First-principles data

Within transition-state theory on rev-vdW-DF2//r2SCAN+rVV10, the reaction SiC3H9* + Cl* → SiC2H6Cl* + CH3* at a full inhibitor layer of chlorotrimethylsilane (bound by SiMe3Cl → SiC3H9* + Cl*; 2.2 per nm²) on TiN (100), bare (surface cell area 1.78 nm²) (remark: r2SCAN+rVV10 missed its lab check on layers' densities and losses; with estimated vibrations) is found to have a Arrhenius activation energy of the forward reaction (250 °C) of 0.95 eV, a log10 of the rate constant of the forward reaction in s⁻¹ (250 °C) of 4.3 and a log10 of the forward rate per site in s⁻¹, ignoring the reverse reaction (250 °C) of 4.3.
The reaction C4H11OSi* → CH2* + C3H9OSi* at a full inhibitor layer of methoxytrimethylsilane (bound by SiMe3(OMe) → SiC4H11O* + ½ H2; 2.5 per nm²) on bare (0001) face of ruthenium (surface cell area 1.57 nm²) was studied in transition-state theory on rev-vdW-DF2//r2SCAN+rVV10 (remark: r2SCAN+rVV10 missed its lab check on layers' densities and losses; an unconfirmed saddle; some of the layer's molecules broke further as it was packed; with estimated vibrations), where its Arrhenius activation energy of the forward reaction (250 °C) equals 0.22 eV, its log10 of the rate constant of the forward reaction in s⁻¹ (250 °C) equals 11.4 and its log10 of the forward rate per site in s⁻¹, ignoring the reverse reaction (250 °C) equals 11.4.
Within transition-state theory on rev-vdW-DF2//r2SCAN+rVV10, the reaction C2H3O2* → CH3* + CO2 at a full inhibitor layer of acetic acid (bound by AcOH → C2H3O2* + ½ H2; 7.2 per nm²) on bare Pt(111) (1.67 nm² cell) (remark: r2SCAN+rVV10 missed its lab check on layers' densities and losses; a higher saddle may lie on the way) is found to have a Arrhenius activation energy of the forward reaction (250 °C) of 2.37 eV, a log10 of the rate constant of the forward reaction in s⁻¹ (250 °C) of -9.4 and a log10 of the reverse rate constant in s⁻¹ (250 °C) of -10.0.
Within transition-state theory on optB88-vdW//r2SCAN+rVV10, the reaction C2H5S2* + H* → ethanedithiol at a full inhibitor layer of 1,2-ethanedithiol (bound by ethanedithiol + OH* → C2H5S2* + H2O; 3.3 per nm²) on amorphous HfO2 with 6.7 OH/nm² (surface cell area 1.19 nm²) (remark: r2SCAN+rVV10 missed its lab check on layers' densities and losses; one patch of a glass that a learned potential made) is found to have a Arrhenius activation energy of the forward reaction (250 °C) of 0.63 eV, a log10 of the rate constant of the forward reaction in s⁻¹ (250 °C) of 7.6, a log10 of the reverse rate constant in s⁻¹ (250 °C) of 11.2, a Arrhenius activation energy of desorption of the gaseous product (250 °C) of 1.13 eV and a log10 of the rate constant of desorption of the gaseous product in s⁻¹ (250 °C) of 6.2.